Calculated properties

Calculations on NaAcTc2O8 (I-4) with r²SCAN shifted to the HSE06 gap yield a calculated absorption threshold measured from the band-gap energy of 0.28 eV, a direct optical absorption onset E_onset at 10 μm⁻¹ of 1.92 eV, a linear absorption coefficient (direct transitions, 589 nm) of 0.83 per μm and a η_max of an ideal 0.5 μm thick solar cell (direct transitions only) of 18.2 %.
With r²SCAN+rVV10, we obtain for C3H9Cl2CuNO2 (P21/c) an opposite-spin valence band edge below the VBM of 0.19 eV and an energy of the other spin channel's band edge above the conduction band minimum of 3.16 eV.